α-cristobalite SiO2(101) with 4.9 single silanols per nm², surface O atom (bonded to Si, and to W of the adsorbate; 0.4 Å below the adsorbate-free surface's top heavy atom) beside the adsorbed product of the step O-H* + WCl5 → O-WCl4* + HCl, coverage 0.61 per nm² by r2SCAN+rVV10 (remark: the product may have lower forms) -> bond length d(O-Si) 1.67 Å, d(O–W_ads) 1.80 Å